Calculated properties

1. Lu2OSeF2 (R-3m): r2SCAN (remark: without LO-TO splitting) highest-frequency Γ mode without LO–TO splitting 544 cm-1
2. AuCu2PSe4 (I-42m): HLE17 reciprocal of the direction-averaged inverse hole effective mass 0.183 m₀